First-principles data

Compound & Case & Theory & Remark & Result \\
\hline
isolated slab with 6 metal-atom layers built from bulk ferroelectric Pca21 ZrO$_2$ in the (100) orientation & polar axis c, 1×2 cell, bare & one-shot HSE06 on r2SCAN+rVV10 orbitals and geometries & not checked against measurements & surface energy γ (mean of both faces) 1.37 J/m^2; excess energy over the monoclinic bulk crystal (space group P21/c) 429.8 meV per cation; E(parent bulk) − E(monoclinic P21/c bulk) 62.4 meV per cation \\
gas-phase dissociative electron attachment e⁻ + FeCpH(CO)2 → FeCp(CO)2⁻ + H & - & B2GP-PLYP-D3(BJ)//ωB97X-D3(BJ) & not checked against measurements; the double hybrid and the other functionals disagree & thermochemical threshold at 0 K 0.32 eV \\